Computed values

HSE06 gives HfPtS2 [R-3m] a formation energy of -1.0 eV/atom.
PBEsol+D3(BJ) gives ordered GaP₀.₆As₀.₄ [I4̄m2] (remark: doubtful: it includes the strain energy of another functional's geometry) a formation energy of -0.3 eV/atom.
PBEsol gives Ba₂CuF₂O₂ [I4/mmm] (+5.4% shear strain between [110] and [001]) a lowest optical phonon at the zone centre (negative if imaginary) of 82.35 cm⁻¹.
PBEsol gives Hf2S [P63/mmc] (+1.5% biaxial strain in the (0001) plane) a computed band gap of 0.0 eV.